MACE-MPA-0 (machine-learned potential) run on monoclinic ordered Si0.5Ge0.5O2 (P2_1/c, monoclinic) finished: atomic volume = 8.9 A^3/atom
HSE06@PBE run on InGa3Se3S (P3m1) finished: theoretical direct band gap = 1.405 eV